Within r²SCAN+rVV10, the reaction AsH3(g) + H* → AsH2* + H2(g) (exchange with a surface group; the two bonds swap partners) at a surface Si atom that is rebonded to a step on H-terminated Si(001)-(2×1) with rebonded SB steps (surface supercell of 4.73 nm²) is found to have a product-state bond length of the newly formed As–Si bond of 2.38 Å.

The reaction AsH3(g) → AsH2* + H* (dissociative adsorption) at the two atoms of one dimer (bare Si and bare Si) on clean 2×1-reconstructed Si(001) surface with one As atom at the nearest like surface site to which the reaction site is not bonded (surface supercell of 2.36 nm²) was studied in r²SCAN+rVV10, where its product-state bond length of the newly formed As–Si bond equals 2.38 Å and its product-state bond length of the newly formed H–Si bond equals 1.49 Å.

The reaction AsH2C(CH3)3(g) → AsHC(CH3)3* + H* (dissociative adsorption; AsHC(CH3)3 goes to the Si atom and H to the Ge atom) at neighbouring atoms of two dimers in one row (bare Si and bare Ge) on 2×1-reconstructed clean Si(001) (surface supercell of 2.36 nm²) was studied in r²SCAN+rVV10 (remark: a state with two lone dangling bonds may have a lower, spin-polarized form), where its product-state bond length of the newly formed As–Si bond equals 2.38 Å and its product-state bond length of the newly formed H–Ge bond equals 1.53 Å.